Within DFT (r2SCAN), NH4LiBeF4 in Pna21 is found to have a zz component of the Li electric-field-gradient tensor in its principal axis system of -0.048 ×10²¹ V/m², an EFG asymmetry (Li) of 0.77, a magnitude of the Li quadrupole coupling constant of 0.047 MHz, a frequency of the uppermost Li NQR line of 0.026 MHz, a zz component of the Be electric-field-gradient tensor in its principal axis system of -0.094 ×10²¹ V/m² and an EFG asymmetry (Be) of 0.19.